Computed values

We ran r2SCAN+rVV10 on BiLa$_{6}$Te$_{5}$ in C2/m, no. 12 and found that its 5d-projected electron count per La site in the occupied bands is 2.2, its 4f-projected electron count per La site in the occupied bands is 0.2, its occupied La 4f band center relative to the Fermi level is -1.93 eV, its 6s-projected electron count per Bi site in the occupied bands is 1.5, its occupied Bi 6s band center relative to the Fermi level is -11.00 eV and its 6p-projected electron count per Bi site in the occupied bands is 3.7. When BiAgBa$_{2}$ in Fm-3m, no. 225 is calculated with r2SCAN+rVV10, the 6p-projected electron count per Bi site in the occupied bands is 4.8 and the mean energy of the filled bismuth 6p states measured from the valence band edge is -1.69 eV. When CdHg$_{3}$S$_{4}$ in I-42m, no. 121 is calculated with r2SCAN+rVV10, the 5d-projected electron count per Hg site in the occupied bands is 10, the mean energy of the filled mercury 5d states measured from the valence band edge is -6.38 eV, the 4d-projected electron count per Cd site in the occupied bands is 10, the mean energy of the filled cadmium 4d states measured from the valence band edge is -8.00 eV, the 3p-projected electron count per S site in the occupied bands is 5.1 and the mean energy of the filled sulfur 3p states measured from the valence band edge is -2.59 eV. When Bi$_{3}$SnTi$_{12}$ in Pmmm, no. 47 is calculated with DFT-r2SCAN, the 6s-projected electron count per Bi site in the occupied bands is 1.6, the occupied Bi 6s band center relative to the Fermi level is -12.13 eV, the 6p-projected electron count per Bi site in the occupied bands is 3.8 and the occupied Bi 6p band center relative to the Fermi level is -3.99 eV.